Simulation summary

PET-MAD-S 1.6 (machine-learned potential) predicts that triclinic CaGe2O5 (ε_biax = +1% in the (010) plane) has an energy relative to the unstrained structure of 2.048 meV/atom and an average in-plane normal stress (+ tensile, − compressive) of 2.826 GPa.
r2SCAN meta-GGA gives Ba3Mg6Pt3Ag2Au (Fmm2) (-1.5% biaxial strain in the (010) plane) an energy relative to the unstrained structure of 2.987 meV/atom and an average in-plane normal stress (+ tensile, − compressive) of -1.343 GPa.
PET-OMAD-S (machine-learned potential) gives intermetallic Mg3TiRh4 (P4/mmm) (under uniaxial strain of +2.4% in the [001] direction) an energy relative to the unstrained structure of 3.568 meV/atom and an axial stress under uniaxial loading (tensile positive) of 3.236 GPa.
DFT (PBEsol) predicts that Sr6Pt2Au (P-31m) (+2.4% biaxial strain in the (0001) plane, other dimensions held) has an energy relative to the unstrained structure of 8.399 meV/atom and an average in-plane normal stress (+ tensile, − compressive) of 1.433 GPa.
MS2 predicts that GaHSiSr (P3m1) (ε_biax = -2.4% in the (10-10) plane) has an energy relative to the unstrained structure of 8.792 meV/atom and an average in-plane normal stress (+ tensile, − compressive) of -3.060 GPa.
MACE-MPA-0 (machine-learned potential) predicts that intermetallic LuCoGa5 (P4/mmm) (+1.6% [110] uniaxial strain, lateral dimensions fixed) has an energy relative to the unstrained structure of 1.956 meV/atom and an axial stress under uniaxial loading (tensile positive) of 2.276 GPa.
rev-vdW-DF2 predicts that HfTiS3Se (Cm) (+5.4% shear strain between [001] and [010]) has an energy relative to the unstrained structure of 9.394 meV/atom and a shear stress component of 2.803 GPa.
PET-MAD-S 1.6 (machine-learned potential) predicts that intermetallic Ti4Mo3 (Cm) (ε_biax = -2% in the (010) plane) has an energy relative to the unstrained structure of 7.919 meV/atom and an average in-plane normal stress (+ tensile, − compressive) of -3.904 GPa.
r2SCAN meta-GGA predicts that lithium hexahydridoplatinate(IV) (Fm-3m) (under uniaxial strain of +1% in the [110] direction) has an energy relative to the unstrained structure of 0.110 meV/atom and an axial stress under uniaxial loading (tensile positive) of 0.650 GPa.
DFT (PBEsol) predicts that AlIn6P5Sb2 (R3m) (ε_biax = +2.4% in the (0001) plane) has an energy relative to the unstrained structure of 11.03 meV/atom and an average in-plane normal stress (+ tensile, − compressive) of 2.640 GPa.
DFT (PBEsol) predicts that WRu2Ni3Al4 (P4mm) (+3% uniaxial strain along [110]) (remark: doubtful) has an energy relative to the unstrained structure of 8.702 meV/atom.
SevenNet-l3i5 (machine-learned potential) predicts that the hafnium ruthenium carbide HfRu3C (Pm-3m) (ε_biax = -1.6% in the (110) plane) has an energy relative to the unstrained structure of 7.110 meV/atom and an average in-plane normal stress (+ tensile, − compressive) of -5.284 GPa.
MACE-MPA-0 (machine-learned potential) gives AsGa2Sb (R3m) (ε_biax = -1% in the (10-10) plane) an energy relative to the unstrained structure of 1.640 meV/atom and an average in-plane normal stress (+ tensile, − compressive) of -0.991 GPa.
r²SCAN+D3(BJ) predicts that the lanthanum tin bromide La2SnBr2 (R-3m) (ε_biax = +2% in the (0001) plane) has an energy relative to the unstrained structure of 5.828 meV/atom and an average in-plane normal stress (+ tensile, − compressive) of 1.289 GPa.
SevenNet-0 (machine-learned potential) predicts that intermetallic Nb3V (Cmcm) (under uniaxial strain of -1% in the [001] direction) has an energy relative to the unstrained structure of 0.458 meV/atom and an axial stress under uniaxial loading (tensile positive) of -0.847 GPa.
r2SCAN meta-GGA predicts that Be3S4Te2Zn3 (P3m1) (ε_biax = -0.75% in the (0001) plane) has an energy relative to the unstrained structure of 1.220 meV/atom and an average in-plane normal stress (+ tensile, − compressive) of -1.247 GPa.
PET-OMat-S (machine-learned potential) predicts that MnB4 (Pnnm) (+2% biaxial strain in the (100) plane) has an energy relative to the unstrained structure of 11.18 meV/atom and an average in-plane normal stress (+ tensile, − compressive) of 12.04 GPa.
PET-OMAD-S (machine-learned potential) predicts that the lanthanum ruthenium germanide La3Ru2Ge3 (C2/m) (ε_biax = +2% in the (010) plane) has an energy relative to the unstrained structure of 7.112 meV/atom and an average in-plane normal stress (+ tensile, − compressive) of 2.428 GPa.
r²SCAN+D3(BJ) gives the lutetium bromide Lu2Br5 (P2_1/m) (under uniaxial strain of +3% in the [010] direction) an energy relative to the unstrained structure of 4.916 meV/atom and an axial stress under uniaxial loading (tensile positive) of 1.779 GPa.
SevenNet-l3i5 (machine-learned potential) gives intermetallic TaNi6Cd (P4/mmm) (ε_biax = -3% in the (001) plane, all other strains zero) an energy relative to the unstrained structure of 32.25 meV/atom and an average in-plane normal stress (+ tensile, − compressive) of -14.85 GPa.
r2SCAN meta-GGA predicts that the indium gallium antimonide In5GaSb6 (C222) (ε_biax = +2% in the (010) plane) has an energy relative to the unstrained structure of 4.864 meV/atom and an average in-plane normal stress (+ tensile, − compressive) of 1.173 GPa.
PET-MAD-S 1.6 (machine-learned potential) predicts that intermetallic Au8Ag3 (C2/m) (ε_biax = +3% in the (001) plane) has an energy relative to the unstrained structure of 8.811 meV/atom and an average in-plane normal stress (+ tensile, − compressive) of 2.669 GPa.
DFT (PBEsol) gives intermetallic CaAu2Sn7 (I4/mmm) (under uniaxial strain of +1.5% in the [001] direction) (remark: doubtful) an energy relative to the unstrained structure of 0.299 meV/atom.
CHGNet 0.3.0+D3(BJ) (machine-learned potential) gives δ-gallium monoselenide (P6_3mc) (shear strain of +1.5% between the [1-100] and [11-20] directions) an energy relative to the unstrained structure of 0.096 meV/atom and a shear stress component of 0.116 GPa.